Calculated properties

SevenNet-l3i5 (machine-learned potential) run on AuCdP3 (space group C2/m) finished: shear modulus (Hill average) = 13.44 GPa, Young's modulus (Hill average) = 37.61 GPa, highest zone-centre vibration of the computed cell = 344.0 cm⁻¹, Poisson's ratio (Hill average) = 0.400, longitudinal speed of sound in a polycrystal = 3.523 km/s, transverse speed of sound in a polycrystal = 1.439 km/s
DFT-PBEsol run on Al5LiO8 (space group Pmna) finished: shear modulus (Hill average) = 120.3 GPa, Young's modulus (Hill average) = 301.6 GPa
DFT-PBEsol run on Pb4TeS3 (space group Pm-3m) (remark: doubtful) finished: shear modulus (Hill average) = 30.08 GPa, Young's modulus (Hill average) = 76.56 GPa, Poisson's ratio (Hill average) = 0.273, longitudinal speed of sound in a polycrystal = 3.498 km/s, transverse speed of sound in a polycrystal = 1.955 km/s, elastic Debye temperature = 214.0 K
MACE-MPA-0+D3(BJ) (machine-learned potential) run on ZnSnSe2 (space group R3m) finished: shear modulus (Hill average) = 11.89 GPa, Young's modulus (Hill average) = 31.42 GPa, elastic constant C11 = 66.59 GPa, elastic constant C12 = 29.66 GPa, elastic constant C13 = 10.37 GPa, elastic constant C33 = 42.87 GPa
EAM (force field) run on Ni8PdPtCoFe (space group Pm) finished: shear modulus (Hill average) = 64.84 GPa, Young's modulus (Hill average) = 173.6 GPa, highest zone-centre vibration of the computed cell = 298.5 cm⁻¹, energy of mixing from Fe2PtPdNi8 and Co2PtPdNi8 in the Pm structure = -2.353 meV/atom, Poisson's ratio (Hill average) = 0.339, longitudinal speed of sound in a polycrystal = 4.995 km/s
PET-MAD-S 1.6 (machine-learned potential) run on InAlNSb (space group R3m) finished: shear modulus (Hill average) = 25.94 GPa, Young's modulus (Hill average) = 69.11 GPa, elastic constant C11 = 101.2 GPa, elastic constant C12 = 46.21 GPa, elastic constant C13 = 46.73 GPa, elastic constant C33 = 142.9 GPa
EAM (force field) run on FePtNi (space group P3m1) finished: shear modulus (Hill average) = 47.60 GPa, Young's modulus (Hill average) = 130.6 GPa, elastic constant C11 = 272.6 GPa, elastic constant C12 = 147.2 GPa, elastic constant C13 = 109.0 GPa, elastic constant C33 = 261.2 GPa
SevenNet-l3i5 (machine-learned potential) run on cadmium oxide (space group Fm-3m) finished: shear modulus (Hill average) = 42.17 GPa, Young's modulus (Hill average) = 113.9 GPa, elastic constant C11 = 180.0 GPa, elastic constant C12 = 101.1 GPa, elastic constant C44 = 44.09 GPa, Poisson's ratio (Hill average) = 0.351
SevenNet-0+D3(BJ) (machine-learned potential) run on Ba3Sr3P4O16 (space group C2/m) finished: shear modulus (Hill average) = 35.50 GPa, Young's modulus (Hill average) = 92.51 GPa
MACE-MPA-0 (machine-learned potential) run on Cd4SSeTe2 (space group Pmm2) finished: shear modulus (Hill average) = 13.45 GPa, Young's modulus (Hill average) = 36.16 GPa, Poisson's ratio (Hill average) = 0.344, longitudinal speed of sound in a polycrystal = 3.281 km/s, transverse speed of sound in a polycrystal = 1.598 km/s, elastic Debye temperature = 168.1 K
MACE-MPA-0 (machine-learned potential) run on cubic gallium phosphide finished: shear modulus (Hill average) = 41.22 GPa, Young's modulus (Hill average) = 105.6 GPa, elastic constant C11 = 120.6 GPa, elastic constant C12 = 60.00 GPa, elastic constant C44 = 50.63 GPa, Poisson's ratio (Hill average) = 0.281; vs experiment: shear modulus = 56.5 GPa, Young's modulus = 142.9 GPa (zincblende, isotropic polycrystal average), C11 = 141.2 GPa (cubic ZnS structure), C12 = 62.5 GPa (cubic, single crystal), C44 = 71.6 GPa (cubic, single crystal, 298 K), Poisson's ratio = 0.31 (single crystal)
PET-OMat-S (machine-learned potential) run on Zr3HfC2N2 (space group Cm) finished: shear modulus (Hill average) = 158.1 GPa, Young's modulus (Hill average) = 386.6 GPa, Poisson's ratio (Hill average) = 0.223